First-principles data

Calculations on an F atom (bonded to W; one of 5 alike) of intact adsorbed WF6 on clean Ge(100)-p(2×2) with buckled dimers (coverage 0.78 per nm²) with r2SCAN+rVV10 (remark: partly dissociated, with a bond stretched by over 18%) yield a bond length F-W of 1.87 Å and a height above the adsorbate-free surface's top heavy atom of 1.9 Å.
With r2SCAN+rVV10, we obtain for an F atom (in F4W; bonded to W; one of 4 alike) of the adsorbed product of the step WF5* → WF4* + F* (earlier: WF6 dissociates at its bond to F) on Rh(111) (clean surface) (coverage 1.01 per nm²) (remark: the product may have lower forms) a bond length F-W of 1.85 Å and a height above the adsorbate-free surface's top heavy atom of 3.1 Å.